formula & symmetry & system & method & remark & electron effective mass m* [m₀] \\
\hline
orthorhombic PbTlI2Br & Pmmm, no. 47 & under an applied pressure of 0.5 GPa & PBEsol & doubtful & 0.53 \\
trigonal Cu3CoC6N6 & P-31m, no. 162 & - & r2SCAN & - & 2.15 \\
hexagonal HgRbNO3Cl2 & P6_3/mmc, no. 194 & lattice fixed to that of CsHgNO3Cl2 & r2SCAN & - & 1.05 \\
Cd5ZnS3Se3 & P3m1 & - & PBEsol+D3(BJ) & - & 0.08 \\
C5H13Cl3N2Mn & P21 & - & HSE06+D3 & doubtful & 4.27 \\
tetragonal Al3AgP2Se2 & P-4m2, no. 115 & - & PBEsol & - & 0.39 \\
monoclinic B6As5Sb & Pm, no. 6 & under biaxial strain of -2% in the (100) plane & GFN1-xTB (tight binding) & - & 0.33 \\
MnS & R-3m & - & PBEsol & - & 0.71 \\
rhombohedral HgNaN3O6 & R3, no. 146 & - & r2SCAN & doubtful: two programs disagree under PBEsol & 0.45 \\
monoclinic PuNaKCl6 & Cm, no. 8 & - & r2SCAN & doubtful & 4.21 \\
InAlB2As4 & I-42m & - & LAK & doubtful & 0.23 \\
triclinic ordered MgSi0.25Ge0.75P0.5As1.5 & P1, no. 1 & uniaxial [001] strain of +1.5% & PBEsol & - & 0.15 \\
trigonal SnAl2SrO6 & P-3m1, no. 164 & - & rev-vdW-DF2 & - & 0.38 \\
SbSe2 & C2/m & - & rVV10 & - & 0.27 \\
Sr2Zr3O8 & C2/m & - & PBEsol & - & 1.22 \\
hexagonal cesium dichlorobromide & P6_3/mmc, no. 194 & under biaxial strain of +1% in the (0001) plane & vdW-DF & - & 2.07 \\
triclinic TiSOCl6 & P-1, no. 2 & under biaxial strain of -2% in the (001) plane & r2SCAN+D3(BJ) & - & 2.91 \\
rhombohedral aluminum hydride & R-3c, no. 167 & - & vdW-DF-C09 & - & 0.31 \\
tetragonal silicon ditelluride & I4/mcm, no. 140 & - & PBEsol+D3(BJ)+SOC & doubtful: the gap is so narrow that the bands may be inverted & 0.44 \\
rhombohedral boron monoselenide & R-3m, no. 166 & under an applied pressure of 3 GPa & rev-vdW-DF2 & - & 0.31 \\
rhombohedral AuCu3S2 & R32, no. 155 & uniaxial [0001] strain of +3% & PBEsol & - & 0.56 \\
Cu2Sb2O2SSe & P4mm & - & r2SCAN+D3(BJ) & - & 0.24 \\
monoclinic ordered Mo0.75W0.25O3 & Cm, no. 8 & - & GLLB-SC & doubtful & 1.02 \\
monoclinic AmCl2 & P2_1/c, no. 14 & - & EV93 & - & 0.91 \\